Calculated properties

compound  case  method  remark  result
the aqueous cleavage of the Si-Si bond of SiH2-Si on an edge of a ten-atom cage cut from silicon and capped with H, as on a (100) face (a cluster model of silicon) by NH2O⁻  3 further explicit waters, etchant at 1 mol/L, associative path  ωB97M-V/SMD//B3LYP-D4  this method missed its lab check; no saddle was found, so a constrained structure stands in for it  electronic energy at the third saddle point (forming Si···O bond) with the separated reactants taken as zero -16.2 kJ/mol
aqueous reaction TiF3-OSi(OH)3 + HCl (Ti–O cleavage, Ti silicate cluster model)  3 further explicit waters, etchant at 1 mol/L, its parts already together, a path on which the metal first binds the new group  ωB97M-V/SMD//B3LYP-D4  this method missed its lab check; no saddle was found, so a constrained structure stands in for it; includes the metal's uptake of water; the metal may hold too few waters; forms with a further bridge, which can be much lower, were left out  electronic energy of the third transition state (Ti–O bond breaking) with respect to the separated reactants -52.9 kJ/mol